{"formula": "barium silicide (BaSi)", "sg": "Cmcm", "case": "r2SCAN cell and atomic positions, with b > a > c", "xc": "r2SCAN + spin-orbit coupling + Boltzmann transport with a constant mean free path", "remark": "the same calculation in r2SCAN missed its lab check; the mean Hall coefficient's sign depends on the scattering that is assumed; so anisotropic that a polycrystal's value can lie far from the mean", "ordinary R_H at 295 K (H ∥ a, low-field limit, negative if electron-like) [×10⁻¹⁰ m³/C]": -38.6, "ordinary Hall coefficient R_0 at 295 K in a weak field parallel to b (negative for electron-like carriers) [×10⁻¹⁰ m³/C]": 45.5, "ordinary Hall coefficient R_0 in the low-field limit (T = 295 K, H ∥ c, negative for electrons) [×10⁻¹⁰ m³/C]": -48.6, "orientation-averaged normal Hall coefficient at 295 K (low field, negative for n-type conduction) [×10⁻¹⁰ m³/C]": -13.9}